Simulation summary

| Formula | System | Method | Remark | Result |
|---|---|---|---|---|
| N2H4(ads) → NH2NH(ads) + H(ads) on Mo(110) at a Cl precoverage of 5.3 nm⁻² | A = 1.12 nm² | r2SCAN+rVV10//rev-vdW-DF2 | the same calculation in rev-vdW-DF2 missed its lab check on clean surfaces' barriers; the layer rearranges into a higher form than its reference, and a lower one may exist | activation energy from the adsorbed reactant 0.74 eV; Ea of the reverse step, with the products adsorbed apart as the reference 1.66 eV; transition-state destabilization relative to the clean surface, both energies referenced to the gas (positive = less stable) 0.43 eV |
| reaction AlCpCl2* → AlCpCl* + Cl* on Al/Cu-terminated η2-CuAl(001) (axes b < c < a) | - | optB88-vdW//rev-vdW-DF2 | the same calculation in rev-vdW-DF2 missed its lab check; the top lies below the separated reactants or products | activation energy from the adsorbed reactant 0.31 eV; Ea,app (from the gas-phase reactant) -2.09 eV |
| reaction Ru(EtCp)(dmpd)* → Ru(cyclo[C(CHCH3)CHCHCHCH])(dmpd)* + H* on Ru(0001) precovered with 7.5 CO per nm² | 1.59 nm² cell, dmpd: 2,4-dimethylpentadienyl | rev-vdW-DF2 | this method missed its lab check on clean surfaces' barriers | activation energy from the adsorbed reactant 0.31 eV; transition-state destabilization relative to the clean surface, both energies referenced to the gas (positive = less stable) -0.38 eV |
| the reaction H2O* → OH* + H* on Rh(111) precovered with 1.9 (EtCp) per nm² | 1.57 nm² cell | RPBE//rev-vdW-DF2 | - | activation energy from the adsorbed reactant 1.03 eV; Ea of the reverse step, with the products adsorbed apart as the reference 0.73 eV; Ea,app (from the gas-phase reactant) 0.94 eV |
| adsorbed Ir(acac)(CO)2 → adsorbed Ir(CO)2 + adsorbed acac on Ir(111) pre-covered by C2H5 at 5.0 nm⁻² | 1.61 nm² cell, acac: acetylacetonate | rev-vdW-DF2 | this method missed its lab check on clean surfaces' barriers; DFT didn't follow the whole path | activation energy from the adsorbed reactant 3.14 eV; Ea,app (from the gas-phase reactant) 1.73 eV; transition-state destabilization relative to the clean surface, both energies referenced to the gas (positive = less stable) 3.56 eV |
| dissociation of adsorbed C2H2 into 2 adsorbed CH on the Al-terminated Ni2Al3(10-11) surface | - | r2SCAN+rVV10//rev-vdW-DF2 | the same calculation in rev-vdW-DF2 missed its lab check | activation energy from the adsorbed reactant 1.90 eV; Ea,app (from the gas-phase reactant) -1.20 eV |